We ran vdW-DF-cx on a sheet of In2SbBi (space group P4mm) (4 layers) (remark: doubtful) and found that its near-Fermi-level density of states (DOS, window half-width ≈ 0.2 eV) is 0.253 states/eV per atom.
We ran HSE06@PBE on the (010) surface of ZrO2 (space group Pca21) (10.2 Å film) and found that its conduction band minimum below the vacuum level is 3.2 eV. Measurements on ZrO2 (phase not stated) find an electron affinity of 2.07 eV.